First-principles data

We ran HSE on MgNiGe₂O₆ in P2₁/c and found that its maximum absolute local magnetic moment on Ni (atomic-sphere integration) is 1.72 Bohr magnetons.

We ran r2SCAN+rVV10 on the lanthanum copper telluride La₂CuTe₄ in P2₁ and found that its Cu–Te nearest-neighbor distance is 2.58 Å, its La–Te nearest-neighbor distance is 3.18 Å and its first-neighbor distance r(Te–Te) is 3.20 Å.